Computed values

compound, symmetry, case, functional, remark, formation energy E_f [eV]
In2Al2N3As, Pm, "neutral Al vacancy (site 3 of 4), 32-atom cell, from the pure elements", HSE, doubtful: it includes the strain energy of another functional's geometry, 5.88
Ba2S, P4/nmm, "neutral vacant Ba site (13-fold site), 24-atom supercell, S-rich conditions", DFT-LDA, doubtful: it includes the strain energy of another functional's geometry, -0.43
La2Pd3Ga4Sn, P-4m2, "neutral La-on-Ga antisite defect (site 3 of 3), pure-element reservoirs, 30-atom supercell", HSE, doubtful: it includes the strain energy of another functional's geometry, 1.68
Rh3Pt, Pm-3m, "neutral vacant Pt site, 32-atom supercell, Pt-rich conditions", r²SCAN, -, 2.12
ZrSeTe, -, "neutral Zr vacancy in a sheet, 36-atom cell, from the pure elements", GGA-PBEsol, -, 4.47
Ti2TaW3N6, Pmm2, "neutral Ta-on-W antisite (site 2 of 2), 24-atom cell, from the pure elements", HSE, doubtful: it includes the strain energy of another functional's geometry, -2.19
Mn2Ga2S5, P-3m1, "neutral vacant S site (6-fold site), pure-element reservoirs, 36-atom supercell", rVV10, not the ground state, 2.95
Sn3GeSi8, P3m1, "neutral vacant Si site (site 3 of 8), pure-element reservoirs, 48-atom supercell", PET-OMat-S (machine-learned potential), -, 1.18